[r2SCAN] La2NbO12TlW2 [C2/c], temperature: 300: lattice thermal conductivity in r2SCAN at 300 K in the best direction = 1.08 W/(m K), mean lattice thermal conductivity with one isotope of each element at 300 K by the Boltzmann equation in r2SCAN = 1.00 W/(m K), share of the heat-carrying phonons' scattering that is by four-phonon collisions at 300 K by the Boltzmann equation in r2SCAN = 21.2 %, free path beyond which half of the heat is carried at 300 K by the Boltzmann equation in r2SCAN = 1.7 nm, lattice thermal conductivity along a at 300 K by the Boltzmann equation in r2SCAN = 1.07 W/(m K), lattice thermal conductivity along b at 300 K by the Boltzmann equation in r2SCAN = 1.04 W/(m K)
[phonons alone in r2SCAN, at 300 K] Nb2GaC MAX phase [P63/mmc], spin-orbit: if heavy: phonon-limited resistivity at 300 K in r2SCAN, with any correction for spin-orbit coupling = 23.57 μΩ cm, mean free path of electrons at 300 K in r2SCAN, with any correction for spin-orbit coupling = 6.0 nm
[r2SCAN] AlTi3V2N3 [P4/mmm], (112) surface: work function = 3.35 eV
[PBEsol] InNi2P [Pmmn]: magnetic moment = 0.00 μB/atom